* MgNiSn2 (space group Cmmm), (100) surface, 9.2 Å film: DFT-PBEsol surface energy per unit area 0.87 J m⁻²
* Ta-W-Mo compound TaWMo2 (space group Immm), (010) surface, t_film = 9.0 Å: rMS-RPBEl (remark: doubtful: it includes the strain energy of another functional's geometry) surface energy per unit area 3.03 J m⁻²
* Hf6In2S (space group Fm-3m), (111) surface, 21.0 Å film: DFT-r2SCAN surface energy per unit area 2.04 J m⁻²
* D0a TiCu3 (100) surface, t_film = 8.5 Å: WC (remark: doubtful: it includes the strain energy of another functional's geometry) surface energy per unit area 2.24 J m⁻²
* Heusler GdAu2In (110) surface, t_film = 4.9 Å: DFT-r2SCAN (remark: doubtful: it includes the strain energy of another functional's geometry) surface energy per unit area 0.93 J m⁻²
* Ti-In-Al compound Ti5In4Al (space group P4/mmm), (110) surface, t_film = 8.3 Å: DFT-PBEsol surface energy per unit area 1.49 J m⁻²
* LaSb2 (space group P21/c), (010) surface, 14.5 Å film: HISS (remark: doubtful: it includes the strain energy of another functional's geometry) surface energy per unit area 0.73 J m⁻²
* U-Cu-Ga compound UCuGa (space group P6_3/mmc), (10-10) surface, t_film = 4.0 Å: PBEsol+SOC surface energy per unit area 1.57 J m⁻²
* Hf4InGaN2 (space group P-6m2), (11-20) surface, 6.4 Å film: DFT-PBEsol surface energy per unit area 2.03 J m⁻²
* Y-Rh-In compound Y2Rh2In (space group Immm), (010) surface, t_film = 11.6 Å: DFT-r2SCAN surface energy per unit area 1.48 J m⁻²
* niobium iron germanide NbFeGe (space group Pnma), (100) surface, t_film = 12.5 Å: PET-OMat-S (machine-learned potential) surface energy per unit area 2.33 J m⁻²
* Cs2CaI4 (space group I4/mmm), (100) surface, 15.1 Å film: r2SCAN+D3(BJ) surface energy per unit area 0.18 J m⁻²